DFT results

V2AlAuO6 [#25], at 5 GPa
functional: DFT (PBEsol)
density of states within about 0.2 eV of the Fermi level: 0.394 states/eV per atom

WZrSe5 [#107], at 1.5 GPa
functional: rSCAN
remark: doubtful
density of states within about 0.2 eV of the Fermi level: 0.517 states/eV per atom